Calculated properties

| crystal | space group | case | theory | remark | result |
|---|---|---|---|---|---|
| polar dissociation of an isolated SiCl3I molecule to SiCl2I⁺ and Cl⁻ by electron impact | - | - | CCSD(T)//ωB97X-D3(BJ) | not checked against measurements | thermodynamic energy threshold E_thr at 0 K 8.58 eV |
| amorphous multicomponent oxide with In, Ga and Zn cations in a mole ratio of 1:2:1 | - | Ga atom (neighbours O at 1.83, 1.84, 1.93, 1.96 and 2.20 Å; nearest metal Ga at 3.01 Å; 2.26 Å from the defect) at interstitial H (charge +1; as a hydroxyl; nearest metals Ga at 2.3 Å, Zn at 2.4 Å, Ga at 2.5 Å, Zn at 2.7 Å and Ga at 2.9 Å) | LAK on r2SCAN geometries | such values missed their lab check; a learned potential made the glass | ⁷¹Ga quadrupole coupling C_Q (eQV_zz/h) -11.9 MHz; electric-field-gradient (EFG) asymmetry η 0.83 |
| GaN(0001) with 0.75 ML NH2 and 0.25 ML NH3 on the top-layer Ga atoms | - | band of the N-H stretch of hydrogen-bonded NH3 bonded to Ga (the 2nd highest in wavenumber of 3 such; 3 modes per cell), 1.0 nm² cell | rev-vdW-DF2 | the slab has an unscreened polarization field | harmonic freq. (intensity-weighted avg.) 3022 cm-1 |
| [In(C2H8N2)2(H2O)2]³⁺ in aqueous solution | - | octahedral, singlet, ligand bound by 4 amine N; ligand, in any protonation state: ethylenediamine | B3LYP-D4/C-PCM with no outer waters | - | shortest bond length from In to the ligand's amine N 2.252 Å; longest bond length from In to the ligand's amine N 2.272 Å; In–O(water) bond distance 2.288 Å |
| reaction La(CF3)2(g) + e⁻ → La(CF3)⁺(g, rearranged) + CF3(g) + 2e⁻ | - | - | B2GP-PLYP-D3(BJ)//ωB97X-D3(BJ) | not checked against measurements; the neutral has a lower form | thermodynamic energy threshold E_thr at 0 K 7.05 eV |
| gaseous SiMe(NH2) | - | name: amido(methyl)silicon | ωB97X-D3(BJ) | - | E_ZPE 1.708 eV; lowest harmonic wavenumber ν̃_min 55 cm-1; largest harmonic wavenumber 3687 cm-1 |
| gas-phase electron-impact dissociative ionization TiI + e⁻ → I⁺ + Ti + 2e⁻ | - | - | B2GP-PLYP-D3(BJ)//ωB97X-D3(BJ) | not checked against measurements; includes a large, rough spin-orbit shift; a ground state's spin is unsure | thermodynamic energy threshold E_thr at 0 K 13.19 eV |
| B2 ScAg | Pm-3m | - | HSE06 | not checked against measurements | ρλ at constant λ 9.40 ×10⁻¹⁶ Ω m² |